formula & symmetry & case & method & remark & defect formation enthalpy ΔHf [eV] \\
\hline
V4AuAlC2 & P-6m2, #187 & neutral C vacancy (Vac_C), supercell size: 32 atoms, reference: pure elements & HSE06 & doubtful: it includes the strain energy of another functional's geometry & 3.14 \\
CaPd2Sn & P6_3/mmc, #194 & neutral Pd vacancy (V_Pd), supercell size: 32 atoms, reference: pure elements & SOGGA & doubtful: it includes the strain energy of another functional's geometry & 1.16 \\